First-principles data

## Ir4NiCu [No. 156]
r2SCAN results
reflectance at 589 nm: 67.98 %
RI at 589 nm: 3.205
extinction coefficient k at 589 nm: 4.728
RI at 193 nm: 1.081
extinction coefficient k at 193 nm: 1.899

## Ba2CoSeO6 [No. 225]
PBEsol results
reflectance at 589 nm: 37.61 %
RI at 589 nm: 1.669
extinction coefficient k at 589 nm: 1.891
RI at 193 nm: 1.896
extinction coefficient k at 193 nm: 0.599

## CaCdCu4O6 [No. 25], +1% biaxial strain parallel to (001), zero out-of-plane strain
r2SCAN results
reflectance at 589 nm: 19.39 %
RI at 589 nm: 1.934
extinction coefficient k at 589 nm: 0.994
RI at 193 nm: 1.800
extinction coefficient k at 193 nm: 0.937

## Zr3Pt3Al2Ga [No. 38]
r2SCAN results
remark: doubtful: it relaxed to a cell whose proportions differ from the given one's by over 8%
reflectance at 589 nm: 52.75 %
RI at 589 nm: 3.578
extinction coefficient k at 589 nm: 3.055
RI at 193 nm: 1.751
extinction coefficient k at 193 nm: 2.114

## CrMn3Ni2 [Amm2], +2.4% biaxial strain in the (001) plane, other dimensions held
r2SCAN results
reflectance at 589 nm: 71.88 %
RI at 589 nm: 3.736
extinction coefficient k at 589 nm: 5.542
RI at 193 nm: 1.002
extinction coefficient k at 193 nm: 1.978

## Sc2MnAgC [No. 123], [001]–[110] shear strain: +1.5%
PBEsol results
reflectance at 589 nm: 38.43 %
RI at 589 nm: 2.362
extinction coefficient k at 589 nm: 2.010
RI at 193 nm: 1.471
extinction coefficient k at 193 nm: 1.881

## Sc3SnN2 [No. 194], 6 GPa
MS0 results
reflectance at 589 nm: 52.69 %
RI at 589 nm: 2.472
RI at 193 nm: 1.781
extinction coefficient k at 193 nm: 1.935

## Ni8AgAu3 [No. 187]
PBEsol results
reflectance at 589 nm: 64.22 %
RI at 589 nm: 2.259
extinction coefficient k at 589 nm: 3.825
RI at 193 nm: 1.420
extinction coefficient k at 193 nm: 1.597

## BeAu2F4 [No. 121], lattice fixed to that of BeAg2F4
r2SCAN results
reflectance at 589 nm: 11.89 %
RI at 589 nm: 2.029
extinction coefficient k at 589 nm: 0.194
RI at 193 nm: 1.692
extinction coefficient k at 193 nm: 0.466

## UCu2Si2 [No. 139]
PBEsol results
reflectance at 589 nm: 50.14 %
RI at 589 nm: 3.836
extinction coefficient k at 589 nm: 2.718
RI at 193 nm: 1.918
extinction coefficient k at 193 nm: 2.600

## Ca3MgZn2N2Sb2 [No. 6]
PBEsol results
reflectance at 589 nm: 40.45 %
RI at 589 nm: 4.285
extinction coefficient k at 589 nm: 0.924
RI at 193 nm: 1.215
extinction coefficient k at 193 nm: 1.954

## Co4N [Pm-3m]
PBEsol results
remark: doubtful: two programs disagree under PBEsol
reflectance at 589 nm: 54.79 %
extinction coefficient k at 589 nm: 3.141

## Ru6CoCu [No. 200]
PBEsol results
reflectance at 589 nm: 69.52 %
RI at 589 nm: 2.663
RI at 193 nm: 0.800
extinction coefficient k at 193 nm: 2.373

## SrCoMgGa2 [No. 123]
r2SCAN results
reflectance at 589 nm: 49.14 %
RI at 589 nm: 4.227
extinction coefficient k at 589 nm: 2.434
RI at 193 nm: 1.198
extinction coefficient k at 193 nm: 1.963

## TaMoN [P4/nmm]
rSCAN results
reflectance at 589 nm: 48.89 %
RI at 589 nm: 3.635
extinction coefficient k at 589 nm: 2.640
RI at 193 nm: 1.563
extinction coefficient k at 193 nm: 2.769

## B2 TiRu, uniaxial [111] strain of -1.5%
TPSS results
reflectance at 589 nm: 60.59 %
RI at 589 nm: 5.605
extinction coefficient k at 589 nm: 3.643
RI at 193 nm: 0.845
extinction coefficient k at 193 nm: 2.796

## InAl3N2P2 [No. 35], lattice fixed to that of InAl3N2As2
PBEsol results
reflectance at 589 nm: 15.35 %
RI at 589 nm: 2.170
extinction coefficient k at 589 nm: 0.453
RI at 193 nm: 1.803
extinction coefficient k at 193 nm: 2.284

## GaAlSe2 [No. 187], (0001) biaxial strain, ε = -3%
HSE06+BSE results
reflectance at 589 nm: 24.67 %
RI at 589 nm: 2.974

## Mn3Fe3Ga2 [No. 47]
r2SCAN-L results
reflectance at 589 nm: 61.76 %
RI at 589 nm: 3.120
extinction coefficient k at 589 nm: 3.958
RI at 193 nm: 1.484
extinction coefficient k at 193 nm: 1.919

## MgGeSe3 [No. 62]
PBEsol results
reflectance at 589 nm: 37.58 %
RI at 589 nm: 2.669
extinction coefficient k at 589 nm: 1.909
RI at 193 nm: 1.585
extinction coefficient k at 193 nm: 2.197

## Al6N3P2As [Pmm2]
PBEsol results
reflectance at 589 nm: 24.61 %
RI at 589 nm: 2.616
extinction coefficient k at 589 nm: 0.897
RI at 193 nm: 1.841
extinction coefficient k at 193 nm: 2.540

## HfZr2Pd4As4 [No. 6]
r2SCAN results
reflectance at 589 nm: 51.69 %
RI at 589 nm: 3.868
extinction coefficient k at 589 nm: 2.885
RI at 193 nm: 1.873
extinction coefficient k at 193 nm: 1.917

## AlB2-type NbB2 [P6/mmm], +3% shear strain between [11-20] and [0001]
AM05 results
reflectance at 589 nm: 70.69 %
RI at 589 nm: 2.026
extinction coefficient k at 589 nm: 4.301
RI at 193 nm: 2.461
extinction coefficient k at 193 nm: 2.210

## Mn5Co [No. 189], [0001]–[11-20] shear strain: +4.5%
r2SCAN-L results
reflectance at 589 nm: 73.13 %
RI at 589 nm: 4.744
extinction coefficient k at 589 nm: 6.133
RI at 193 nm: 1.002
extinction coefficient k at 193 nm: 1.986

## CdAl2HfO6 [No. 187], lattice fixed to that of CdGa2HfO6
PBEsol results
reflectance at 589 nm: 11.10 %
RI at 589 nm: 1.972
extinction coefficient k at 589 nm: 0.200
RI at 193 nm: 1.936
extinction coefficient k at 193 nm: 0.791

## Mn5Ni [P63/mmc]
PBEsol results
remark: doubtful
reflectance at 589 nm: 63.85 %
RI at 589 nm: 3.635
extinction coefficient k at 589 nm: 4.329
RI at 193 nm: 1.002
extinction coefficient k at 193 nm: 2.296

## K2Au2SnTe4 [C222]
HSE06 results
reflectance at 589 nm: 25.21 %
RI at 589 nm: 2.946
extinction coefficient k at 589 nm: 0.429
RI at 193 nm: 1.740
extinction coefficient k at 193 nm: 1.859

## CaZrO3 [No. 127]
HSE06+BSE results
reflectance at 589 nm: 12.78 %
RI at 589 nm: 2.113
measured: CaZrO3 (orthorhombic perovskite, Pnma): refractive index 2.05 (at 589 nm, least principal value)

## La2PdAs2 [No. 194], 1.5 GPa
PBEsol results
reflectance at 589 nm: 38.28 %
RI at 589 nm: 3.460
extinction coefficient k at 589 nm: 1.591
RI at 193 nm: 1.751
extinction coefficient k at 193 nm: 2.300

## Hf6GaSi [No. 187]
PBEsol results
reflectance at 589 nm: 50.82 %
RI at 589 nm: 3.222
extinction coefficient k at 589 nm: 2.895
RI at 193 nm: 1.499
extinction coefficient k at 193 nm: 2.400

## MoCl3 [No. 221]
LDA results
reflectance at 589 nm: 64.42 %
RI at 589 nm: 0.219
extinction coefficient k at 589 nm: 0.987
RI at 193 nm: 1.306
extinction coefficient k at 193 nm: 1.116

## AlW4Mo5 [No. 123]
PBEsol results
reflectance at 589 nm: 60.21 %
RI at 193 nm: 1.102